DFT results

We ran r²SCAN+U on MgNiO2 (#123) (temperature: 300, grain: 20) and found that its four-phonon contribution to the total scattering rate of heat-carrying phonons at 300 K (BTE, r2SCAN+U) is 7.3 % and its r2SCAN+U BTE phonon MFP at 50% thermal conductivity accumulation at 300 K is 287.8 nm.

When VCr (#227) is calculated with OFR2, the V/N is 12.0 A^3/atom.

We ran r²SCAN on Hf4Ta5C6 (#8) and found that its shear modulus G is 172 GPa and its Young's modulus is 417 GPa.

When LaCu2Ga8 (#139) is calculated with r²SCAN, the ρ is 7.01 g/cm^3, the energy above the lowest-energy combination of other phases is 19 meV atom⁻¹, the energy of cohesion is 3.45 eV atom⁻¹ and the density of states at the Fermi level is 0.26 per eV per atom.